Simulation summary

Q: What does r2SCAN ΔSCF on r2SCAN+rVV10 geometries give for an O atom (in CH5O3Si; bonded to 2 O) of the adsorbed product of the step O-SiH2Me* + O3 → O-SiHMe(OOOH)* (earlier: SiH3Me binds at O-H and loses H as H2) on α-cristobalite SiO2(101) surface with 4.9 single silanol groups per nm² (adsorbate coverage of 0.61 per nm²) (remark: its lab check passed, but had no case like this; the product may have lower forms; less sure, as electrons probably drifted into a level that the hole pulls down)?
A: The O 1s binding energy (referenced to the vacuum level of the adsorbate-free surface, calibrated to one measured line) is 540.81 eV, the binding energy offset of the oxygen 1s photoemission peak from the substrate's own peak is 2.84 eV and the final-state contribution to the O 1s core-level shift relative to the substrate peak is -0.18 eV.

Task: estimate the HSE06 ΔSCF on r2SCAN+rVV10 geometries result for an O atom (in C2H5O; bonded to C, and to Hf of the surface) of reacted Si(OEt)4 (split into C6H15O3Si (on Hf and O) and C2H5O (on Hf)) on (001) facet of monoclinic-phase HfO2, fluorinated to 7.6 bridging F per nm² (adsorbate coverage of 0.95 per nm²) (remark: its lab check passed, but had no case like this; one of several forms of this termination; the surface is metastable, as it has a lower form; other products may be lower).
Answer: O 1s binding energy (referenced to the vacuum level of the adsorbate-free surface, calibrated to one measured line) 536.41 eV and binding energy offset of the oxygen 1s photoemission peak from the substrate's own peak -0.07 eV